Calculated properties

compound & space group & system & method & remark & result \\
\hline
aqueous reaction CH6O6Si4 (SMILES C[Si]12O[SiH]3O[SiH](O[SiH](O3)O1)O2) + H3PO4 → CH9O10PSi4 (SMILES C[Si]1(OP(=O)(O)O)O[SiH]2O[SiH](O)O[SiH](O2)O1) & - & undissociated molecules at 1 mol/L in pure water, no explicit solvent & DLPNO-CCSD(T)/CBS//B3LYP-D4 plus ωB97M-V/SMD solvation & checked against only a few measurements & ΔG$_{rxn}$ at 25 °C -50.7 kJ/mol \\
zinc-blende silicon carbide & - & Ni at the Si position, charge -1, 3 unpaired electrons & PBEsol & its small supercell probably lowers the symmetry; from a small supercell, whose images affect the defect strongly & Ni–C distance to the 4 nearest C neighbors 1.96 Å; force constant k of the Ni–C stretch (4 nearest C atoms) 6.4 eV/Å² \\
[Ag(C$_{6}$H$_{5}$N$_{3}$)(H$_{2}$O)$_{3}$]⁺(aq) ⇌ [Ag(C$_{6}$H$_{4}$N$_{3}$)(H$_{2}$O)](aq) + 2 H$_{2}$O + H⁺(aq) & - & ligand, in any protonation state: benzotriazole & DLPNO-CCSD(T)/CBS//B3LYP-D4 plus ωB97M-V/SMD solvation with no outer waters and a literature proton hydration energy & the same calculation in ωB97M-V/SMD missed its lab check; the method's mean absolute error on like measurements is 4.4 log units; a structure keeps a stray imaginary mode & acid ionization constant (pK_a) at 25 °C -1.0 \\
a-In-Zn-O (cation ratio In:Zn = 2:1) & - & In atom (bonded to 6 O; 3.49 Å from the defect) at an O vacancy holding two H (charge +2; as one H on metal and a hydroxyl; the missing O was bonded to 4 In; nearest metals In at 2.1 Å, In at 2.2 Å, In at 2.7 Å, In at 3.1 Å and In at 3.5 Å) & LAK on r2SCAN geometries & such values missed their lab check, which had only other elements; a learned potential made the glass & ¹¹⁵In NMR quadrupolar coupling parameter C_Q -165 MHz \\
amorphous In-Ga oxide (In:Ga = 1:1) & - & Ga atom (neighbours O at 1.83, 1.84, 1.86 and 1.88 Å; nearest metal In at 2.99 Å; 5.71 Å from the defect) at interstitial H (charge 0; as a hydroxyl; nearest metals Ga at 2.4 Å, Ga at 2.6 Å, In at 2.7 Å, In at 2.8 Å and Ga at 2.8 Å) & r2SCAN & a learned potential made the glass; this form is never the stable one in HSE06 & integrated s spin density within the atom's PAW sphere 0.003 electrons; atomic p spin population (PAW sphere) 0.003 electrons; spin-up minus spin-down d occupation in the atom's PAW sphere 0.001 electrons \\
a-In–Ga–Zn–O with cation ratio In:Ga:Zn = 10:1:1 & - & In atom (bonded to 6 O at 2.10 to 2.26 Å) (the higher in coupling of 2 such), defect-free, quenched sample 1 & r2SCAN & such values missed their lab check, which had only other elements; a learned potential made the glass & ¹¹⁵In NMR quadrupolar coupling parameter C_Q 195 MHz; quadrupole asymmetry parameter η 0.18 \\
β-gallium oxide & C2/m & Ga interstitial, in its lowest form at each charge & r2SCAN & not checked against measurements & lowest principal value of the defect elastic dipole, q = +1, Fermi energy at the valence-band maximum (expansion positive) 19.1 eV; median eigenvalue of P$_{ij}$ for q = +1 and E$_{F}$ = E$_{v}$ (positive = lattice expansion) 21.5 eV; largest elastic dipole eigenvalue at charge +1, Fermi energy at the valence-band maximum (positive if the lattice expands) 25.3 eV \\
a single Cu adatom on α-cristobalite SiO2(101) with 4.9 Si-H per nm² & - & unreacted with the surface & rev-vdW-DF2 & the same calculation in r2SCAN+rVV10 missed its lab check & E$_{bind}$ vs. free atom (> 0 if bound) 0.17 eV \\